With ωB97M-V/C-PCM//B3LYP-D4, we obtain for the cleavage of the Si–N bond in the silicon nitride model cluster Si(NHSiH₃)₂(OH)-NHSiH₃ by aqueous OH⁻ in the presence of N(CH₃)₄⁺ (associative reaction path, 1 M etchant as a preformed complex, 3 added explicit waters) (remark: this method missed its lab check; in ωB97M-V/SMD it lies below a neighboring minimum, so is no barrier from that side) a Gibbs energy of the third transition state relative to the separated reactants (Si-N breaks, 25 °C) of 39.2 kJ/mol.
Calculations on wurtzite Al0.75Sc0.25N with Be on 2.08% of the cation sites and O on 2.08% of the anion sites (stress-free, one quasi-random Al35Sc12BeN47O cell) with hybrid DFT (HSE06) (remark: not checked against measurements) yield a lattice constant a of 3.222 Å and a lattice constant c of 4.981 Å.
With r2SCAN+rVV10, we obtain for a wurtzite Al₀.₆₇Sc₀.₃₃N(0001) film sandwiched between V-terminated VN(111) electrodes under short-circuit conditions (single-domain film 8 cation planes thick, atomically sharp contacts, less abundant cation ordered in zigzag chains, rock-salt VN strained to match the film, interface at the tail of the polarization vector) (remark: not checked against measurements; an electrode reconstructed) a distance from the film's outermost cations to the electrode's first plane of 2.35 Å, a buckling of the electrode's first plane of 0.13 Å, a Bader charge of the nearer half of the electrode of 4.86 e/nm², a mean Bader charge of the film's outermost N of -2.13 e and a greatest height of the film's N beyond its outermost cations of 0.84 Å.
With HSE06-D3(BJ)//r2SCAN+rVV10, we obtain for the reaction Cl* + H* → HCl(g) (recombinative desorption) at the two atoms of one dimer (Si-Cl and Si-H) on otherwise clean silicon (001)-2×1 surface with one arsenic atom just beneath the site (in-plane supercell area 2.36 nm²) (remark: not checked against measurements; its electronic state is in doubt) a reaction energy (to the separated products) of 2.94 eV.
With ωB97M-V/SMD//B3LYP-D4, we obtain for Ge–Ge bond oxidation by H₂O₂ in water (Ge(GeH₃)(SiH₃)(OH)-GeH₃ cluster model of SiGe) (3 extra explicit H2O, [etchant] = 1 M, multistep oxidation pathway) (remark: this method missed its lab check; in ωB97M-V/SMD it lies below a neighboring minimum, so is no barrier from that side) a Gibbs energy of the first transition state relative to the separated reactants (Ge-O forms and 3 H transfers, 25 °C) of 107.9 kJ/mol.
With rev-vdW-DF2, we obtain for the reaction Ti(NH2)(Cp)* → Ti(NH2)* + (Cp)* on N/Ti-terminated TiN(100) (remark: this method missed its lab check) an activation barrier from the adsorbed reactant of 2.16 eV.
Calculations on the reaction Al-O + H2 → Al-H + H-O of one molecule with one Al-O bond in Al₂O₃ in the amorphous state (one typical bond, r = 1.83 Å, θ(Al–O–Al) = 98°/107° to it, nearest neighbors of attacked Al: 5 O, of leaving O: 3 Al) with rev-vdW-DF2 on r2SCAN+rVV10 geometries (remark: the same calculation in r2SCAN+rVV10 missed its lab check on reaction energies; a learned potential made the glass; other bonds change too; the search is unsure in glasses with a metal) yield a reaction energy (from the free gas and the empty glass, negative if favourable) of 1.72 eV.
Calculations on an Si2N• center near the Si₃N₄/Si(111) interface (within non-crystalline Si₃N₄, 0.8 Å from interface no. 1) with DFT (r2SCAN) (remark: one site in one model; one charge is only metastable; a nearby site is lower; a lower state of another sort isn't counted; the same calculation in HSE06 missed its lab check) yield a transition level above valence band of Si (+1/0) of -1.44 eV.